DFT results

r2SCAN on HSE06 geometries predicts that N on O's site next to N on O's site in InGaZnO4 (P2/m) (Ga and Zn ordered in rows, charge +3, spin 1/2, on the O site with 2 Ga and 2 Zn at a mean 1.99 Å and the O site with 1 Ga and 3 In at a mean 2.15 Å, about Cs symmetry, nucleus: Ga with 3 O at 1.80 to 1.83 Å and 1 N at 1.98 Å, 2.47 Å from the atom with the most spin) (remark: the sign means little, as η is near 1) has a quadrupole coupling eQVzz/h of ⁶⁹Ga of 40.4 MHz.